Relaxed structures from a DFT study of Si2Cl6 adsorbed on Si-terminated TaSi2(10-12) precovered with 7.9 Cl per nm²

They can include metastable forms and reference structures, such as a clean host or a free molecule. Learned potentials proposed many of the starting structures, and made any amorphous part.

A slab (Cl18Si62Ta27), relaxed in rev-vdW-DF2 with the first 45 atoms held:
107
Lattice="14.3049 0 0 -4.6427 10.6756 0 0 0 30" pbc="T T F"
Si 10.787 1.638 6
Si 6.519 2.264 6.038
Si -0.298 5.197 6
Si 9.74 5.822 6.038
Si 2.923 8.755 6
Si -1.344 9.381 6.038
Si 13.721 0.529 6.488
Si 2.636 4.087 6.488
Si 5.857 7.646 6.488
Ta 8.317 0.564 6.88
Si 4.068 1.101 6.86
Ta 11.538 4.123 6.88
Si 7.289 4.66 6.86
Ta 0.454 7.681 6.88
Si 10.509 8.218 6.86
Ta 0.257 3.004 7.31
Ta 3.478 6.563 7.31
Ta 6.698 10.121 7.31
Ta 1.67 0.107 7.74
Ta 4.891 3.665 7.74
Ta 8.112 7.224 7.74
Si 9.069 3.049 7.759
Si -2.015 6.607 7.759
Si 1.205 10.166 7.759
Si 12.182 1.921 8.132
Si 1.098 5.48 8.132
Si 4.319 9.038 8.132
Si 6.761 2.045 8.581
Si 2.493 2.671 8.62
Si 9.981 5.604 8.581
Si 5.714 6.229 8.62
Si -1.103 9.162 8.581
Si 8.935 9.788 8.62
Si 9.695 0.936 9.069
Si -1.389 4.494 9.069
Si 1.831 8.053 9.069
Si 0.042 1.508 9.442
Si 3.263 5.067 9.442
Si 6.483 8.625 9.442
Ta 4.291 0.971 9.461
Ta 7.512 4.53 9.461
Ta 10.733 8.088 9.461
Ta 10.536 3.411 9.891
Ta -0.548 6.97 9.891
Ta 2.672 10.528 9.891
Ta 11.936 0.517 10.293
Si 5.04 3.437 10.311
Ta 0.868 4.056 10.34
Si 8.307 7.022 10.334
Ta 4.084 7.638 10.273
Si -2.821 10.573 10.305
Si 8.127 2.329 10.683
Si 11.366 5.862 10.695
Si 0.322 9.437 10.691
Si 1.709 6.652 11.134
Si 9.132 9.561 11.138
Si 12.78 3.096 11.229
Si 5.9 6.006 11.19
Si 4.956 10.237 11.164
Si 2.66 2.438 11.289
Si 5.636 1.352 11.749
Si 8.854 4.905 11.734
Si -2.154 8.476 11.671
Ta 3.537 4.99 11.943
Ta 0.241 1.325 12.016
Ta 6.72 8.567 12.041
Si 10.232 1.894 12.096
Si -0.759 5.402 12.086
Si 2.546 9.003 12.147
Ta 3.281 0.191 12.415
Ta 6.529 3.794 12.377
Ta 9.759 7.348 12.505
Ta 7.884 0.822 12.772
Ta 0.136 7.92 12.799
Ta 11.064 4.486 12.88
Si 4.368 7.439 12.854
Si 1.269 4.496 12.976
Si 7.327 6.333 13.101
Si 12.252 1.826 13.214
Si -3.7 9.774 13.218
Si 4.192 2.793 13.255
Si -2.159 6.764 13.434
Si 0.931 10.251 13.504
Si 8.798 3.071 13.688
Si 4.961 9.764 13.734
Si 8.184 10.121 13.671
Si 2.238 6.639 13.827
Cl 0.865 2.671 14.163
Cl 6.427 5.164 14.701
Cl 9.721 6.004 14.747
Cl 12.112 3.318 14.929
Cl -2.294 10.469 14.853
Cl 6.693 0.481 15.106
Cl -0.998 7.426 15.128
Cl 4.06 2.749 15.347
Cl 8.871 2.993 15.794
Cl 5.027 9.249 15.777
Cl 8.355 10.218 15.778
Cl 2.567 6.288 15.87
Cl 1.169 2.98 17.622
Cl 5.209 4.817 18.141
Cl 4.811 1.536 18.701
Si 4.331 3.42 19.353
Si 1.998 3.681 19.359
Cl 1.548 5.668 19.574
Cl 1.228 2.622 20.934
Cl 5.013 3.673 21.268

A slab (Cl18Si62Ta27), relaxed in rev-vdW-DF2 with the first 45 atoms held:
107
Lattice="14.3049 0 0 -4.6427 10.6756 0 0 0 30" pbc="T T F"
Si 10.787 1.638 6
Si 6.519 2.264 6.038
Si -0.298 5.197 6
Si 9.74 5.822 6.038
Si 2.923 8.755 6
Si -1.344 9.381 6.038
Si 13.721 0.529 6.488
Si 2.636 4.087 6.488
Si 5.857 7.646 6.488
Ta 8.317 0.564 6.88
Si 4.068 1.101 6.86
Ta 11.538 4.123 6.88
Si 7.289 4.66 6.86
Ta 0.454 7.681 6.88
Si 10.509 8.218 6.86
Ta 0.257 3.004 7.31
Ta 3.478 6.563 7.31
Ta 6.698 10.121 7.31
Ta 1.67 0.107 7.74
Ta 4.891 3.665 7.74
Ta 8.112 7.224 7.74
Si 9.069 3.049 7.759
Si -2.015 6.607 7.759
Si 1.205 10.166 7.759
Si 12.182 1.921 8.132
Si 1.098 5.48 8.132
Si 4.319 9.038 8.132
Si 6.761 2.045 8.581
Si 2.493 2.671 8.62
Si 9.981 5.604 8.581
Si 5.714 6.229 8.62
Si -1.103 9.162 8.581
Si 8.935 9.788 8.62
Si 9.695 0.936 9.069
Si -1.389 4.494 9.069
Si 1.831 8.053 9.069
Si 0.042 1.508 9.442
Si 3.263 5.067 9.442
Si 6.483 8.625 9.442
Ta 4.291 0.971 9.461
Ta 7.512 4.53 9.461
Ta 10.733 8.088 9.461
Ta 10.536 3.411 9.891
Ta -0.548 6.97 9.891
Ta 2.672 10.528 9.891
Ta 11.936 0.517 10.293
Si 5.04 3.437 10.311
Ta 0.868 4.056 10.339
Si 8.307 7.022 10.334
Ta 4.084 7.638 10.273
Si -2.821 10.572 10.305
Si 8.127 2.329 10.683
Si 11.366 5.862 10.695
Si 0.322 9.437 10.692
Si 1.71 6.653 11.134
Si 9.132 9.561 11.138
Si 12.78 3.096 11.229
Si 5.9 6.006 11.19
Si 4.956 10.237 11.164
Si 2.659 2.437 11.288
Si 5.636 1.352 11.749
Si 8.854 4.905 11.734
Si -2.153 8.476 11.672
Ta 3.537 4.989 11.942
Ta 0.241 1.325 12.016
Ta 6.72 8.567 12.041
Si 10.232 1.894 12.096
Si -0.76 5.402 12.085
Si 2.546 9.003 12.146
Ta 3.281 0.191 12.414
Ta 6.529 3.794 12.377
Ta 9.759 7.348 12.505
Ta 7.884 0.822 12.772
Ta 0.137 7.919 12.801
Ta 11.064 4.486 12.88
Si 4.367 7.439 12.854
Si 1.269 4.496 12.974
Si 7.327 6.333 13.102
Si 12.252 1.825 13.214
Si -3.7 9.774 13.218
Si 4.192 2.793 13.252
Si -2.159 6.764 13.434
Si 0.931 10.25 13.504
Si 8.797 3.071 13.689
Si 4.962 9.764 13.734
Si 8.184 10.121 13.671
Si 2.24 6.635 13.831
Cl 0.864 2.674 14.163
Cl 6.425 5.163 14.701
Cl 9.72 6.004 14.747
Cl 12.11 3.317 14.929
Cl -2.294 10.469 14.854
Cl 6.694 0.481 15.106
Cl -1 7.427 15.129
Cl 4.057 2.744 15.343
Cl 8.87 2.994 15.794
Cl 5.027 9.25 15.777
Cl 8.356 10.219 15.778
Cl 2.573 6.266 15.87
Cl 1.205 2.737 17.648
Cl 5.311 4.545 18.166
Cl 4.814 1.265 18.644
Si 4.391 3.146 19.343
Si 2.064 3.474 19.356
Cl 1.672 5.479 19.505
Cl 1.271 2.494 20.971
Cl 5.083 3.332 21.261

A slab (Cl18Si62Ta27), relaxed in rev-vdW-DF2 with the first 45 atoms held:
107
Lattice="14.3049 0 0 -4.6427 10.6756 0 0 0 30" pbc="T T F"
Si 10.787 1.638 6
Si 6.519 2.264 6.038
Si -0.298 5.197 6
Si 9.74 5.822 6.038
Si 2.923 8.755 6
Si -1.344 9.381 6.038
Si 13.721 0.529 6.488
Si 2.636 4.087 6.488
Si 5.857 7.646 6.488
Ta 8.317 0.564 6.88
Si 4.068 1.101 6.86
Ta 11.538 4.123 6.88
Si 7.289 4.66 6.86
Ta 0.454 7.681 6.88
Si 10.509 8.218 6.86
Ta 0.257 3.004 7.31
Ta 3.478 6.563 7.31
Ta 6.698 10.121 7.31
Ta 1.67 0.107 7.74
Ta 4.891 3.665 7.74
Ta 8.112 7.224 7.74
Si 9.069 3.049 7.759
Si -2.015 6.607 7.759
Si 1.205 10.166 7.759
Si 12.182 1.921 8.132
Si 1.098 5.48 8.132
Si 4.319 9.038 8.132
Si 6.761 2.045 8.581
Si 2.493 2.671 8.62
Si 9.981 5.604 8.581
Si 5.714 6.229 8.62
Si -1.103 9.162 8.581
Si 8.935 9.788 8.62
Si 9.695 0.936 9.069
Si -1.389 4.494 9.069
Si 1.831 8.053 9.069
Si 0.042 1.508 9.442
Si 3.263 5.067 9.442
Si 6.483 8.625 9.442
Ta 4.291 0.971 9.461
Ta 7.512 4.53 9.461
Ta 10.733 8.088 9.461
Ta 10.536 3.411 9.891
Ta -0.548 6.97 9.891
Ta 2.672 10.528 9.891
Ta 11.941 0.488 10.242
Si 5.051 3.442 10.326
Ta 0.858 4.063 10.305
Si 8.299 6.998 10.347
Ta 4.08 7.635 10.295
Si -2.81 10.59 10.312
Si 8.155 2.31 10.709
Si 11.377 5.875 10.696
Si 0.312 9.443 10.698
Si 1.685 6.649 11.147
Si 9.179 9.586 11.112
Si 2.665 2.426 11.163
Si 5.86 5.991 11.201
Si 12.759 3.057 11.269
Si 4.913 10.168 11.304
Si 5.655 1.343 11.741
Si 8.914 4.9 11.73
Si -2.198 8.479 11.705
Ta 3.482 4.969 11.94
Ta 0.286 1.361 11.96
Ta 6.791 8.512 12.041
Si -0.786 5.448 12.082
Si 2.518 9.062 12.128
Si 10.27 1.923 12.177
Ta 3.298 0.241 12.454
Ta 6.536 3.782 12.454
Ta 9.701 7.418 12.543
Si 12.201 0.742 12.816
Ta 0.068 7.924 12.803
Ta 7.894 0.857 12.862
Si 1.19 4.344 12.893
Ta 11.171 4.415 12.882
Si 4.08 7.398 12.919
Si 4.122 2.774 13.192
Si 7.354 6.214 13.19
Si -3.678 9.858 13.209
Si -2.284 6.765 13.483
Si 0.912 10.221 13.517
Si 8.787 3.168 13.74
Si 2.004 6.44 13.834
Si 8.318 9.465 13.934
Cl 0.69 2.659 14.175
Si 5.548 8.575 14.278
Cl 5.496 3.61 14.826
Cl 4.807 10.546 14.845
Cl 8.861 6.48 14.873
Cl -2.301 10.465 14.891
Cl 11.958 3.911 15.038
Cl 6.479 0.59 15.142
Cl -1.044 7.434 15.123
Cl 8.785 3.224 15.846
Cl 2.304 5.986 15.868
Cl 8.26 9.774 15.986
Cl 5.619 7.594 16.101
Cl 3.419 2.379 17.157
Cl 0.258 1.622 17.89
Cl -3.2 8.619 17.916
Cl 0.012 9.56 17.89
Si 2.198 1.462 18.523
Si -1.817 9.867 18.772
Cl 2.402 2.412 20.325
Cl -1.677 9.417 20.763

A slab (Cl18Si62Ta27), relaxed in rev-vdW-DF2 with the first 45 atoms held:
107
Lattice="14.3049 0 0 -4.6427 10.6756 0 0 0 30" pbc="T T F"
Si 10.787 1.638 6
Si 6.519 2.264 6.038
Si -0.298 5.197 6
Si 9.74 5.822 6.038
Si 2.923 8.755 6
Si -1.344 9.381 6.038
Si 13.721 0.529 6.488
Si 2.636 4.087 6.488
Si 5.857 7.646 6.488
Ta 8.317 0.564 6.88
Si 4.068 1.101 6.86
Ta 11.538 4.123 6.88
Si 7.289 4.66 6.86
Ta 0.454 7.681 6.88
Si 10.509 8.218 6.86
Ta 0.257 3.004 7.31
Ta 3.478 6.563 7.31
Ta 6.698 10.121 7.31
Ta 1.67 0.107 7.74
Ta 4.891 3.665 7.74
Ta 8.112 7.224 7.74
Si 9.069 3.049 7.759
Si -2.015 6.607 7.759
Si 1.205 10.166 7.759
Si 12.182 1.921 8.132
Si 1.098 5.48 8.132
Si 4.319 9.038 8.132
Si 6.761 2.045 8.581
Si 2.493 2.671 8.62
Si 9.981 5.604 8.581
Si 5.714 6.229 8.62
Si -1.103 9.162 8.581
Si 8.935 9.788 8.62
Si 9.695 0.936 9.069
Si -1.389 4.494 9.069
Si 1.831 8.053 9.069
Si 0.042 1.508 9.442
Si 3.263 5.067 9.442
Si 6.483 8.625 9.442
Ta 4.291 0.971 9.461
Ta 7.512 4.53 9.461
Ta 10.733 8.088 9.461
Ta 10.536 3.411 9.891
Ta -0.548 6.97 9.891
Ta 2.672 10.528 9.891
Ta 11.937 0.517 10.293
Si 5.039 3.437 10.312
Ta 0.869 4.056 10.341
Si 8.306 7.022 10.334
Ta 4.084 7.638 10.273
Si -2.82 10.574 10.306
Si 8.127 2.329 10.679
Si 11.367 5.863 10.694
Si 0.322 9.437 10.692
Si 1.71 6.651 11.135
Si 9.132 9.561 11.137
Si 12.782 3.097 11.227
Si 5.9 6.004 11.191
Si 4.957 10.235 11.161
Si 2.661 2.439 11.293
Si 5.632 1.353 11.748
Si 8.853 4.906 11.73
Si -2.153 8.477 11.671
Ta 3.537 4.988 11.945
Ta 0.241 1.325 12.018
Ta 6.72 8.567 12.043
Si 10.233 1.891 12.091
Si -0.758 5.402 12.086
Si 2.546 9.001 12.147
Ta 3.279 0.192 12.418
Ta 6.529 3.792 12.378
Ta 9.759 7.347 12.503
Ta 7.882 0.822 12.765
Ta 0.137 7.919 12.801
Ta 11.064 4.487 12.876
Si 4.368 7.438 12.856
Si 1.269 4.49 12.977
Si 7.328 6.332 13.103
Si 12.253 1.834 13.211
Si -3.703 9.772 13.218
Si 4.192 2.793 13.273
Si -2.16 6.765 13.434
Si 0.93 10.252 13.502
Si 8.802 3.069 13.675
Si 4.96 9.77 13.728
Si 8.182 10.131 13.665
Si 2.24 6.635 13.83
Cl 0.865 2.675 14.177
Cl 6.433 5.147 14.695
Cl 9.718 5.991 14.737
Cl 12.113 3.325 14.926
Cl -2.296 10.464 14.852
Cl 6.694 0.487 15.1
Cl -1.004 7.425 15.131
Cl 4.06 2.77 15.373
Cl 8.894 2.96 15.775
Cl 5.016 9.282 15.775
Cl 8.349 10.257 15.772
Cl 2.584 6.278 15.869
Cl 7.506 7.254 17.495
Cl 10.886 5.007 18.078
Cl 6.583 4.131 18.289
Si 7.475 5.841 18.977
Si 9.675 5.436 19.675
Cl 6.409 6.555 20.574
Cl 10.372 7.124 20.604
Cl 9.696 3.863 20.985

A slab (Cl18Si62Ta27), relaxed in rev-vdW-DF2 with the first 45 atoms held:
107
Lattice="14.3049 0 0 -4.6427 10.6756 0 0 0 30" pbc="T T F"
Si 10.787 1.638 6
Si 6.519 2.264 6.038
Si -0.298 5.197 6
Si 9.74 5.822 6.038
Si 2.923 8.755 6
Si -1.344 9.381 6.038
Si 13.721 0.529 6.488
Si 2.636 4.087 6.488
Si 5.857 7.646 6.488
Ta 8.317 0.564 6.88
Si 4.068 1.101 6.86
Ta 11.538 4.123 6.88
Si 7.289 4.66 6.86
Ta 0.454 7.681 6.88
Si 10.509 8.218 6.86
Ta 0.257 3.004 7.31
Ta 3.478 6.563 7.31
Ta 6.698 10.121 7.31
Ta 1.67 0.107 7.74
Ta 4.891 3.665 7.74
Ta 8.112 7.224 7.74
Si 9.069 3.049 7.759
Si -2.015 6.607 7.759
Si 1.205 10.166 7.759
Si 12.182 1.921 8.132
Si 1.098 5.48 8.132
Si 4.319 9.038 8.132
Si 6.761 2.045 8.581
Si 2.493 2.671 8.62
Si 9.981 5.604 8.581
Si 5.714 6.229 8.62
Si -1.103 9.162 8.581
Si 8.935 9.788 8.62
Si 9.695 0.936 9.069
Si -1.389 4.494 9.069
Si 1.831 8.053 9.069
Si 0.042 1.508 9.442
Si 3.263 5.067 9.442
Si 6.483 8.625 9.442
Ta 4.291 0.971 9.461
Ta 7.512 4.53 9.461
Ta 10.733 8.088 9.461
Ta 10.536 3.411 9.891
Ta -0.548 6.97 9.891
Ta 2.672 10.528 9.891
Ta 11.941 0.495 10.239
Si 5.039 3.427 10.313
Ta 0.869 4.062 10.314
Ta 4.087 7.634 10.298
Si -2.813 10.593 10.305
Si 8.291 7.015 10.358
Si 8.164 2.314 10.685
Si 11.378 5.877 10.694
Si 0.314 9.441 10.694
Si 1.693 6.643 11.146
Si 9.176 9.594 11.11
Si 2.692 2.443 11.201
Si 5.9 6 11.219
Si 12.76 3.06 11.262
Si 4.915 10.182 11.309
Si 5.649 1.352 11.701
Si -2.194 8.479 11.695
Si 8.899 4.926 11.778
Ta 0.284 1.367 11.958
Ta 3.501 4.974 11.981
Si -0.775 5.456 12.085
Ta 6.78 8.526 12.075
Si 2.514 9.082 12.136
Si 10.274 1.926 12.159
Ta 3.302 0.235 12.424
Ta 6.534 3.769 12.385
Ta 9.725 7.437 12.54
Si 12.197 0.756 12.815
Ta 7.875 0.896 12.838
Ta 0.077 7.936 12.805
Si 1.195 4.344 12.906
Ta 11.174 4.429 12.875
Si 4.088 7.45 12.922
Si 4.102 2.724 13.162
Si 7.336 6.278 13.232
Si -3.663 9.866 13.202
Si -2.268 6.774 13.476
Si 0.906 10.264 13.514
Si 8.805 3.169 13.709
Si 2.005 6.464 13.829
Si 8.348 9.502 13.942
Cl 0.663 2.661 14.177
Si 5.52 8.678 14.301
Cl 6.107 5.004 14.633
Cl 4.715 10.636 14.825
Cl 8.945 6.515 14.876
Cl -2.293 10.459 14.88
Cl 11.949 3.933 15.039
Cl 6.391 0.81 15.08
Cl -1.038 7.434 15.127
Cl 8.788 3.233 15.815
Cl 2.323 6.09 15.876
Cl 8.362 9.844 15.993
Cl 5.585 7.876 16.208
Cl 3.74 2.827 16.546
Cl 0.161 9.503 17.72
Cl 1.42 1.091 18.221
Si 3.244 2.01 18.365
Cl 6.731 1.347 18.779
Si 4.895 0.458 18.962
Cl 3.164 3.499 19.766
Cl -0.044 10.526 20.893

A slab (Cl12Si60Ta27), relaxed in rev-vdW-DF2 with the first 45 atoms held:
99
Lattice="14.3049 0 0 -4.6427 10.6756 0 0 0 30" pbc="T T F"
Si 10.787 1.638 6
Si 6.519 2.264 6.038
Si -0.298 5.197 6
Si 9.74 5.822 6.038
Si 2.923 8.755 6
Si -1.344 9.381 6.038
Si 13.721 0.529 6.488
Si 2.636 4.087 6.488
Si 5.857 7.646 6.488
Ta 8.317 0.564 6.88
Si 4.068 1.101 6.86
Ta 11.538 4.123 6.88
Si 7.289 4.66 6.86
Ta 0.454 7.681 6.88
Si 10.509 8.218 6.86
Ta 0.257 3.004 7.31
Ta 3.478 6.563 7.31
Ta 6.698 10.121 7.31
Ta 1.67 0.107 7.74
Ta 4.891 3.665 7.74
Ta 8.112 7.224 7.74
Si 9.069 3.049 7.759
Si -2.015 6.607 7.759
Si 1.205 10.166 7.759
Si 12.182 1.921 8.132
Si 1.098 5.48 8.132
Si 4.319 9.038 8.132
Si 6.761 2.045 8.581
Si 2.493 2.671 8.62
Si 9.981 5.604 8.581
Si 5.714 6.229 8.62
Si -1.103 9.162 8.581
Si 8.935 9.788 8.62
Si 9.695 0.936 9.069
Si -1.389 4.494 9.069
Si 1.831 8.053 9.069
Si 0.042 1.508 9.442
Si 3.263 5.067 9.442
Si 6.483 8.625 9.442
Ta 4.291 0.971 9.461
Ta 7.512 4.53 9.461
Ta 10.733 8.088 9.461
Ta 10.536 3.411 9.891
Ta -0.548 6.97 9.891
Ta 2.672 10.528 9.891
Ta 11.936 0.517 10.292
Si 5.04 3.437 10.312
Ta 0.868 4.055 10.34
Si 8.307 7.022 10.333
Ta 4.084 7.638 10.272
Si -2.82 10.574 10.305
Si 8.126 2.329 10.682
Si 11.367 5.862 10.694
Si 0.322 9.438 10.691
Si 1.71 6.651 11.133
Si 9.131 9.562 11.136
Si 12.779 3.095 11.23
Si 5.899 6.005 11.19
Si 4.956 10.237 11.163
Si 2.661 2.439 11.292
Si 5.634 1.353 11.75
Si 8.853 4.905 11.733
Si -2.153 8.477 11.67
Ta 3.536 4.988 11.944
Ta 0.241 1.325 12.018
Ta 6.719 8.566 12.039
Si 10.232 1.894 12.095
Si -0.758 5.401 12.086
Si 2.546 9.002 12.146
Ta 3.281 0.192 12.417
Ta 6.528 3.794 12.379
Ta 9.758 7.348 12.503
Ta 7.884 0.822 12.77
Ta 0.136 7.92 12.798
Ta 11.064 4.486 12.877
Si 4.367 7.438 12.854
Si 1.268 4.486 12.974
Si 7.328 6.334 13.101
Si 12.251 1.823 13.214
Si -3.701 9.773 13.215
Si 4.192 2.793 13.27
Si -2.16 6.764 13.431
Si 0.931 10.251 13.501
Si 8.798 3.071 13.685
Si 4.961 9.764 13.731
Si 8.181 10.116 13.668
Si 2.236 6.633 13.825
Cl 0.864 2.675 14.176
Cl 6.43 5.166 14.702
Cl 9.723 6.005 14.745
Cl -2.295 10.464 14.85
Cl 12.108 3.317 14.925
Cl 6.696 0.481 15.101
Cl -1 7.428 15.125
Cl 4.058 2.764 15.369
Cl 8.877 2.991 15.79
Cl 5.025 9.254 15.773
Cl 8.352 10.191 15.774
Cl 2.565 6.273 15.866
